Calculated properties

hydroxylated m-ZrO2(-111) at a bridging OH coverage of 4.5 nm⁻², intact adsorbed Zr(NEtMe)4, θ = 0.75 nm⁻² by r2SCAN on r2SCAN+rVV10 geometries (remark: a bond of the surface opens) -> ΔE_vac (adsorbate-covered minus adsorbate-free surface) -0.40 eV
fluorinated (-111) facet of m-HfO2 (θ_F = 18.3 nm⁻²), intact adsorbed Sn(NMe2)4, θ = 0.76 nm⁻² by r2SCAN on r2SCAN+rVV10 geometries (remark: the surface is metastable, as it has a lower form; a bond of the surface opens) -> ΔE_vac (adsorbate-covered minus adsorbate-free surface) -2.66 eV